DFT results

Within DFT (PBEsol), N diffusion along the Σ11 (332)[1-10] symmetric tilt grain boundary in bcc Ta (remark: the same calculation in r2SCAN missed its lab check) is found to have an energy of the segregated solute minus that at its most stable site in bulk Ta of -0.55 eV.